Simulation summary

Within r2SCAN+rVV10//rev-vdW-DF2, CNH$_{2}$ on the Mo/Si-terminated (110) surface of tetragonal MoSi$_{2}$ (remark: the same calculation in rev-vdW-DF2 missed its lab check) is found to have a formation energy referenced to gas-phase CH$_{4}$, NH$_{3}$ and H$_{2}$ of 0.85 eV.
the saddle point for gas-phase formation of Ti(GeH$_{2}$Br)Br$_{3}$ from TiBr$_{4}$ and GeH$_{2}$ by insertion (on the S = 0 spin surface) was studied in ωB97X-D3(BJ), where its absolute frequency of the imaginary mode equals 118 cm⁻¹ and its Hirshfeld fragment charge (first reactant) equals 0.17 e.
Within HSE06 on r2SCAN geometries, an O atom (bonded to 1 In, 1 Ga and 1 Zn; 2.48 Å from the defect) at an O vacancy holding one H (charge -1; as H on metal; the missing O was bonded to 3 In and 1 Ga; nearest metals In at 1.8 Å, Ga at 1.9 Å, In at 2.4 Å, In at 2.8 Å and In at 3.4 Å) in amorphous In-Ga-Zn oxide (In:Ga:Zn = 10:1:1) (remark: such values missed their lab check; a learned potential made the glass; it may ionize in a larger cell; metals trap two of the electrons, and in HSE06 such forms are almost never as stable as charge +1) is found to have a ¹⁷O quadrupole coupling C_Q (eQV_zz/h) of 4.22 MHz.
W on Si's site at the Frank partial of interstitial type in Si [Fd-3m] (Burgers vector 1/3⟨111⟩, line along ⟨110⟩, fault plane (111), core structure: 5/7 ring, with every atom fourfold, one defect per 15.4 Å of line) was studied in dielectric-dependent r2SCAN hybrid on r2SCAN geometries (remark: the same calculation in r2SCAN missed its lab check), where its E$_{b}$ to the dislocation (q = 0, E$_{b}$ > 0 attractive) equals 1.46 eV.
Within RPBE ΔSCF on r2SCAN+rVV10 geometries, an N atom (bonded to 2 C and Ta; one of 2 alike) of intact adsorbed Ta(NMe2)5 on pristine W(110) (adsorption density 0.88 nm⁻²) (remark: its lab check passed, but had no case like this; partly dissociated, with a bond stretched by over 18%; at best metastable, as a reacted form is lower; the hole is probably overscreened in this small cell; a charge-transfer final state, so the main line may lie higher) is found to have an E$_{B}$(N 1s) (E$_{F}$ = 0, calibrated to one experimental line) of 398.02 eV.
the transfer of one H atom from adsorbed cyclo[CH$_{2}$CHCHCHCHCH] to the Pt(111) surface to leave adsorbed C$_{6}$H$_{6}$ was studied in harmonic transition-state theory on rev-vdW-DF2 (remark: this method missed its lab check on barriers), where its log10(k$_{f}$/s⁻¹) at 200 °C equals 7.2, its log10(k$_{f}$/s⁻¹) at 300 °C equals 8.4, its log10(k$_{f}$/s⁻¹) at 400 °C equals 9.2 and its 300 °C reverse rate constant per site at unit coverages, log10(k/s⁻¹) equals 3.6.
the gas-phase dissociative ionization e⁻ + Mo(PhEt) → Mo + PhEt⁺ + 2 e⁻ (PhEt: ethylbenzene) was studied in CCSD(T)//ωB97X-D3(BJ) (remark: not checked against measurements; a large triples correction), where its thermochemical threshold E$_{th}$(0 K) equals 10.13 eV.
Within r2SCAN+rVV10, the band of the C-H stretch of CH3 bonded to N (the 3rd highest in wavenumber of 3 such; one mode per cell) at the reacting site before the step NMe2* + H* → HNMe2 (earlier: HNMe2 dissociates at a bond to H) on bare Ir(111) surface (cell area 1.0 nm²) (remark: not checked against measurements) is found to have a per-cell infrared absorption intensity for light polarized normal to the surface of 4.2 km/mol.
Within LAK ΔSCF on r2SCAN geometries, an O atom (neighbours Zn at 1.95 Å (which has 3 O), Zn at 1.97 Å (4 O), Zn at 2.02 Å (4 O), Zn at 2.02 Å (4 O); 2.99 Å from the defect) at an O vacancy (charge 0; the missing O was bonded to 2 Ga and 1 Zn; nearest metals Ga at 1.5 Å, Ga at 1.5 Å, Zn at 2.1 Å, Zn at 3.0 Å and Zn at 3.4 Å) in gallium zinc oxide (amorphous, 1 Ga per 5 Zn) (remark: not checked against measurements; a learned potential made the glass) is found to have an O 1s binding energy relative to the average for oxygen in the defect-free film of 0.11 eV.
Within PBEsol on HSE06 geometries, a Si dangling bond (backed by two Si and one O) with B in place of the Si (charge 0; 1.0 Å into the Si from the Si/SiO2 interface at the channel's upper face; nearest its centre are B at 0.0 Å, O at 1.4 Å and Si at 2.1 Å) in a stack of HfO2/SiO2 on Si(001) (remark: atoms' shifts narrowly missed their lab check; one small model of the interface) is found to have a defect-induced initial-state ΔE$_{B}$(O 1s) for one atom at a distance of 1.4 Å from the defect center of 0.47 eV, a defect-induced ΔE$_{B}$(Si 2p) (initial state, averaged over 2 atoms 2.1 Å from the defect center) of 0.00 eV, a defect-induced initial-state ΔE$_{B}$(Si 2p) for one atom at a distance of 2.8 Å from the defect center of 0.14 eV, a defect-induced initial-state ΔE$_{B}$(Si 2p) for one atom at a distance of 3.1 Å from the defect center of 0.03 eV, a defect-induced initial-state ΔE$_{B}$(Si 2p) for one atom at a distance of 3.2 Å from the defect center of 0.04 eV and a defect-induced initial-state ΔE$_{B}$(O 1s) for one atom at a distance of 3.4 Å from the defect center of 0.00 eV.
Within HSE06 at r2SCAN's lattice, Si on Ga's site next to Zn on Ga's site in beta-Ga2O3 [C2/m] (charge +1, at a 4-fold site of Ga, C1 symmetry, local vibrational mode: the highest of 4, mainly a stretch of O-Si) (remark: its lab check passed, but had no case like this) is found to have an ω$_{harm}$ of 940 cm⁻¹.
Within HSE06 on r2SCAN geometries, an In atom (bonded to 5 O; to 6 O without the defect; 2.63 Å from the defect) at an O vacancy (charge 0; the missing O was bonded to 3 In and 1 Ga; nearest metals Ga at 1.6 Å, In at 2.1 Å, In at 2.6 Å, In at 2.6 Å and Ga at 3.6 Å) in indium gallium oxide (amorphous, 1 In per 1 Ga) (remark: such values missed their lab check, which had only other elements; a learned potential made the glass) is found to have a ¹¹⁵In C_Q of -498 MHz.